DFT results

* CH3NCH2* + O* → CH3NCH* + OH* on Cu(111): rev-vdW-DF2 transition-state C–H bond length for the bond being broken 1.38 Å, length of the forming H-O bond in the transition state 1.25 Å, imaginary frequency of the transition state (magnitude, rigid slab) 1328 cm^-1, net QTAIM charge on the adsorbate in the transition state -1.00 e, zero-point energy correction to the forward activation energy -0.17 eV